Simulation summary

At the r2SCAN+rVV10 level, NiGeO3 in #155 (R32-ordered, unlike-pair fraction 88%) (remark: not the ground state; doubtful: it includes the strain energy of another functional's geometry) shows an energy relative to the R-3 order with 25% unlike pairs of 59.84 meV/atom. At the rSCAN level, magnesium titanate in #155 (R32-ordered, unlike-pair fraction 12%) (remark: doubtful: it includes the strain energy of another functional's geometry) shows an energy relative to the R-3 order with 25% unlike pairs of 189.0 meV/atom. According to HISS, CdSnO3 in R32 (R3 order with 75% unlike pairs) (remark: doubtful: it includes the strain energy of another functional's geometry) has an energy relative to the R-3 order with 25% unlike pairs of 48.33 meV/atom. According to hybrid DFT (HSE06), nickel titanate in #148 (R-3-ordered, unlike-pair fraction 62%) (remark: not the ground state; doubtful: it includes the strain energy of another functional's geometry) has an energy relative to the R-3 order with 25% unlike pairs of 78.35 meV/atom. At the hybrid DFT (HSE06) level, zinc metatitanate in #148 (R-3-ordered, unlike-pair fraction 38%) shows an energy relative to the R-3 order with 25% unlike pairs of 31.38 meV/atom.